Simulation summary

Within DFT (r2SCAN), UPtIn [P-62m] is found to have a net magnetic moment μ of 0.82 Bohr magnetons per atom. Experiment gives it a saturation moment per atom of 0.0833 μB (Fe2P type, polycrystal, 4.2 K, spontaneous moment).
Mg$_3$ZnO$_4$ [Pmmm] (+2% (100) biaxial strain, out-of-plane dimension fixed) was studied in HSE06@PBE, where its calculated band gap equals 4.62 eV.
Within hybrid DFT (HSE06), Y$_4$Pd$_2$ZnGa [R-3m] (lattice fixed to that of Y$_4$Cu$_2$ZnGa) is found to have a calculated band gap of 0.00 eV.
BaAl4O7 [C2/c] was studied in MACE-MPA-0 (machine-learned potential), where its atomic volume equals 14.3 Å3/atom.
Within M08-HX, GaBP2 [P3m1] (+1.6% biaxial strain in the (11-20) plane, other dimensions held) is found to have a calculated band gap of 3.01 eV.
Sc3Au2Zn2In2 [Cm] was studied in DFT (r2SCAN), where its calculated band gap equals 0.00 eV.
Zn$_7$S$_3$Se$_4$ [Imm2] (biaxially strained by -1% in the (001) plane) was studied in DFT (r2SCAN), where its reciprocal of the direction-averaged inverse hole effective mass equals 0.365 m_e, its total energy per atom referenced to zero strain equals 1.246 meV/atom and its average in-plane stress (tensile positive) equals -0.888 GPa.
Zn$_2$Si$_2$P$_3$Bi [C2] was studied in PET-OMat-S (machine-learned potential), where its bulk modulus K equals 67 GPa.